DFT results

[HSE06 on r2SCAN geometries] amorphous In-Ga-Zn oxide (In:Ga:Zn = 5:1:6), O atom (bonded to 2 In and 2 Zn; 3.34 Å from the defect) at an O vacancy (charge +2; the missing O was bonded to 1 In, 1 Ga and 2 Zn; nearest metals Zn at 1.9 Å, Zn at 2.2 Å, Ga at 2.4 Å, In at 2.6 Å and Zn at 3.1 Å) (remark: such values missed their lab check; a learned potential made the glass; the sign means little, as η is near 1): NQCC C_Q for ¹⁷O = -3.50 MHz
[DFT (r2SCAN)] amorphous Ga-Zn oxide (Ga:Zn = 2:1), O atom (bonded to 2 Ga and 1 Zn; 2.99 Å from the defect) at interstitial H (charge -1; as H on metal; nearest metals Ga at 1.6 Å, Zn at 2.5 Å, Zn at 3.0 Å, Zn at 3.1 Å and Zn at 3.2 Å) (remark: such values missed their lab check; a learned potential made the glass; usually not the lowest form at this charge): NQCC C_Q for ¹⁷O = 5.80 MHz, electric-field-gradient (EFG) asymmetry η = 0.54
[HSE06 on r2SCAN geometries] Ga2O3 in the amorphous phase, O atom (bonded to 2 Ga; 3.21 Å from the defect) at interstitial H (charge +1; as a hydroxyl; nearest metals Ga at 2.4 Å, Ga at 2.7 Å, Ga at 3.1 Å, Ga at 3.3 Å and Ga at 3.3 Å) (remark: such values missed their lab check; a learned potential made the glass): NQCC C_Q for ¹⁷O = 5.81 MHz
[LAK on r2SCAN geometries] amorphous In-Ga-Zn oxide (In:Ga:Zn = 2:3:1), O atom (bonded to 2 In and 1 Ga; 2.92 Å from the defect) at an O vacancy holding one H (charge -1; as H on metal; the missing O was bonded to 1 In, 2 Ga and 1 Zn; nearest metals In at 1.6 Å, Ga at 2.0 Å, Ga at 2.1 Å, Zn at 2.7 Å and Ga at 3.5 Å) (remark: such values missed their lab check; a learned potential made the glass; it may ionize in a larger cell; metals trap two of the electrons, and in HSE06 such forms are almost never as stable as charge +1; the sign means little, as η is near 1): NQCC C_Q for ¹⁷O = -3.95 MHz
[DFT (r2SCAN)] amorphous Ga-Zn-O with Ga:Zn = 1:1, O atom (bonded to 4 Zn; 3.94 Å from the defect) at an O vacancy holding two H (charge 0; as two H on metals; the missing O was bonded to 2 Ga and 1 Zn; nearest metals Ga at 1.8 Å, Ga at 2.1 Å, Zn at 2.1 Å, Ga at 3.5 Å and Zn at 3.7 Å) (remark: such values missed their lab check; a learned potential made the glass): NQCC C_Q for ¹⁷O = 2.01 MHz, electric-field-gradient (EFG) asymmetry η = 0.52
[HSE06 on r2SCAN geometries] amorphous In-Ga-Zn-O (In:Ga:Zn = 1:2:1), O atom (bonded to 2 Ga and 1 Zn; 2.48 Å from the defect) at an O vacancy holding two H (charge 0; as two H on metals; the missing O was bonded to 2 In, 1 Ga and 1 Zn; nearest metals Zn at 2.1 Å, In at 2.2 Å, Ga at 2.3 Å, In at 2.4 Å and In at 3.3 Å) (remark: such values missed their lab check; a learned potential made the glass): NQCC C_Q for ¹⁷O = 4.35 MHz
[DFT (r2SCAN)] amorphous Ga-Zn-O with Ga:Zn = 5:1, O atom (bonded to 3 Ga and 1 Zn at 1.86 to 2.23 Å), defect-free, quenched sample 3 (remark: such values missed their lab check; a learned potential made the glass): NQCC C_Q for ¹⁷O = 3.42 MHz, electric-field-gradient (EFG) asymmetry η = 0.67
[HSE06 on r2SCAN geometries] amorphous InGaZnO4 quenched at 3 K/ps, O atom (bonded to 1 Ga and 3 Zn; 3.62 Å from the defect) at interstitial H (charge -1; as a hydroxyl; nearest metals Ga at 2.4 Å, Ga at 2.4 Å, Zn at 2.6 Å, Ga at 3.2 Å and Ga at 3.3 Å) (remark: such values missed their lab check; a learned potential made the glass; it may ionize in a larger cell; metals trap two of the electrons, and in HSE06 such forms are almost never as stable as charge +1): NQCC C_Q for ¹⁷O = -3.07 MHz
[HSE06 on r2SCAN geometries] amorphous In-Zn-O with In:Zn = 2:1, O atom (bonded to 1 In and 2 Zn at 1.91 to 2.10 Å), defect-free, quenched sample 5 (remark: such values missed their lab check; a learned potential made the glass): NQCC C_Q for ¹⁷O = 4.16 MHz
[HSE06 on r2SCAN geometries] amorphous In-Zn oxide (In:Zn = 1:2), O atom (of a hydroxyl; neighbours Zn at 2.07 Å (which has 5 O), Zn at 2.13 Å (4 O), In at 2.36 Å (6 O); H at 0.968 Å; 0.97 Å from the defect) at interstitial H (charge +1; as a hydroxyl; nearest metals Zn at 2.5 Å, Zn at 2.5 Å, Zn at 2.7 Å, Zn at 2.7 Å and In at 2.8 Å) (remark: such values missed their lab check; a learned potential made the glass): NQCC C_Q for ¹⁷O = -5.96 MHz, electric-field-gradient (EFG) asymmetry η = 0.44
[DFT (r2SCAN)] amorphous In-Ga-Zn-O (In:Ga:Zn = 10:1:1), O atom (bonded to 3 In and 1 Zn; 3.22 Å from the defect) at interstitial H (charge -1; as a hydroxyl; nearest metals Zn at 2.5 Å, In at 2.6 Å, In at 2.8 Å, In at 2.9 Å and In at 3.3 Å) (remark: such values missed their lab check; a learned potential made the glass; it may ionize in a larger cell; metals trap two of the electrons, and in HSE06 such forms are almost never as stable as charge +1; the sign means little, as η is near 1): NQCC C_Q for ¹⁷O = -2.50 MHz, electric-field-gradient (EFG) asymmetry η = 0.92
[LAK on r2SCAN geometries] amorphous In-Ga-O with In:Ga = 1:1, O atom (bonded to 3 Ga; 2.84 Å from the defect) at an O vacancy (charge +2; the missing O was bonded to 1 In and 2 Ga; nearest metals Ga at 2.1 Å, In at 2.3 Å, Ga at 2.4 Å, Ga at 3.0 Å and In at 3.5 Å) (remark: such values missed their lab check; a learned potential made the glass): NQCC C_Q for ¹⁷O = 4.70 MHz
[HSE06 on r2SCAN geometries] amorphous In-Ga-O with In:Ga = 1:2, O atom (bonded to 3 Ga; 2.64 Å from the defect) at an O vacancy (charge +2; the missing O was bonded to 2 Ga; nearest metals Ga at 2.2 Å, Ga at 2.7 Å, Ga at 2.9 Å, In at 3.4 Å and In at 3.5 Å) (remark: such values missed their lab check; a learned potential made the glass): NQCC C_Q for ¹⁷O = 5.19 MHz
[LAK on r2SCAN geometries] amorphous In-Zn-O with In:Zn = 1:5, O atom (neighbours Zn at 1.91 Å (which has 2 O), Zn at 2.00 Å (4 O), Zn at 2.09 Å (4 O), In at 2.24 Å (6 O); 2.84 Å from the defect) at an O vacancy (charge 0; the missing O was bonded to 1 In and 3 Zn; nearest metals Zn at 1.3 Å, Zn at 1.5 Å, Zn at 2.1 Å, In at 2.6 Å and In at 3.4 Å) (remark: such values missed their lab check; a learned potential made the glass; includes a lasting rearrangement of the glass): NQCC C_Q for ¹⁷O = -1.25 MHz, electric-field-gradient (EFG) asymmetry η = 0.47
[DFT (r2SCAN)] amorphous In-Zn oxide (In:Zn = 1:1), O atom (bonded to 3 In and 2 Zn; to 3 In and 1 Zn without the defect; 3.66 Å from the defect) at interstitial H (charge +1; as a hydroxyl; nearest metals Zn at 2.5 Å, Zn at 2.5 Å, Zn at 2.5 Å, In at 2.7 Å and In at 2.8 Å) (remark: such values missed their lab check; a learned potential made the glass; includes a lasting rearrangement of the glass): NQCC C_Q for ¹⁷O = 2.50 MHz, electric-field-gradient (EFG) asymmetry η = 0.62
[HSE06 on r2SCAN geometries] amorphous In-Ga-Zn-O (In:Ga:Zn = 2:1:2), O atom (bonded to 2 In, 1 Ga and 1 Zn; 3.48 Å from the defect) at an O vacancy holding one H (charge -1; as H on metal; the missing O was bonded to 3 In and 1 Zn; nearest metals In at 1.8 Å, In at 2.2 Å, Zn at 2.2 Å, In at 2.3 Å and Zn at 3.7 Å) (remark: such values missed their lab check; a learned potential made the glass; it may ionize in a larger cell; metals trap two of the electrons, and in HSE06 such forms are almost never as stable as charge +1): NQCC C_Q for ¹⁷O = -3.78 MHz
[LAK on r2SCAN geometries] amorphous In-Ga-Zn-O (In:Ga:Zn = 1:4:1), O atom (bonded to 1 In and 2 Ga; 3.14 Å from the defect) at an O vacancy (charge +2; the missing O was bonded to 1 In and 3 Ga; nearest metals Ga at 2.1 Å, Ga at 2.2 Å, Ga at 2.3 Å, In at 2.5 Å and Ga at 3.1 Å) (remark: such values missed their lab check; a learned potential made the glass; includes a lasting rearrangement of the glass): NQCC C_Q for ¹⁷O = 4.76 MHz
[DFT (r2SCAN)] amorphous In-Zn-O with In:Zn = 5:1, O atom (bonded to 3 In and 1 Zn at 2.10 to 2.28 Å), defect-free, quenched sample 7 (remark: such values missed their lab check; a learned potential made the glass): NQCC C_Q for ¹⁷O = 1.40 MHz, electric-field-gradient (EFG) asymmetry η = 0.76
[LAK on r2SCAN geometries] amorphous In-Ga-Zn-O (In:Ga:Zn = 2:1:1), O atom (bonded to 1 In and 2 Ga; 2.00 Å from the defect) at interstitial H (charge +1; as a hydroxyl; nearest metals Ga at 2.4 Å, Ga at 2.6 Å, Ga at 2.8 Å, In at 3.1 Å and Zn at 3.1 Å) (remark: such values missed their lab check; a learned potential made the glass): NQCC C_Q for ¹⁷O = -3.76 MHz
[HSE06 on r2SCAN geometries] amorphous In-Ga-Zn-O (In:Ga:Zn = 3:2:1), O atom (bonded to 2 In and 1 Ga; 3.61 Å from the defect) at interstitial H (charge -1; as H on metal; nearest metals In at 1.8 Å, Ga at 1.9 Å, Ga at 2.3 Å, In at 2.6 Å and Ga at 3.7 Å) (remark: such values missed their lab check; a learned potential made the glass; usually not the lowest form at this charge; includes a lasting rearrangement of the glass; the sign means little, as η is near 1): NQCC C_Q for ¹⁷O = 5.07 MHz
[DFT (r2SCAN)] amorphous Ga-Zn-O with Ga:Zn = 1:2, O atom (bonded to 1 Ga and 2 Zn at 1.79 to 1.97 Å), defect-free, quenched sample 5 (remark: such values missed their lab check; a learned potential made the glass): NQCC C_Q for ¹⁷O = 5.52 MHz, electric-field-gradient (EFG) asymmetry η = 0.25
[LAK on r2SCAN geometries] amorphous In-Ga-O with In:Ga = 1:5, O atom (bonded to 3 Ga; 3.73 Å from the defect) at an O vacancy (charge +2; the missing O was bonded to 3 Ga; nearest metals Ga at 2.0 Å, Ga at 2.0 Å, Ga at 2.3 Å, Ga at 2.8 Å and Ga at 3.0 Å) (remark: such values missed their lab check; a learned potential made the glass): NQCC C_Q for ¹⁷O = 3.40 MHz
[DFT (r2SCAN)] amorphous In-Ga-O with In:Ga = 2:1, O atom (bonded to 3 In and 1 Ga; 2.39 Å from the defect) at interstitial H (charge -1; as H on metal; nearest metals In at 1.8 Å, In at 2.0 Å, In at 2.1 Å, Ga at 3.2 Å and In at 3.5 Å) (remark: such values missed their lab check; a learned potential made the glass; usually not the lowest form at this charge): NQCC C_Q for ¹⁷O = -2.53 MHz, electric-field-gradient (EFG) asymmetry η = 0.17
[HSE06 on r2SCAN geometries] amorphous In-Ga-Zn oxide (In:Ga:Zn = 1:3:6), O atom (bonded to 1 In, 2 Ga and 1 Zn; 3.20 Å from the defect) at an O vacancy holding one H (charge -1; as H on metal; the missing O was bonded to 2 Ga and 2 Zn; nearest metals Zn at 1.8 Å, Zn at 2.2 Å, Ga at 2.7 Å, Ga at 3.1 Å and Ga at 3.4 Å) (remark: such values missed their lab check; a learned potential made the glass; it may ionize in a larger cell; metals trap two of the electrons, and in HSE06 such forms are almost never as stable as charge +1): NQCC C_Q for ¹⁷O = -2.35 MHz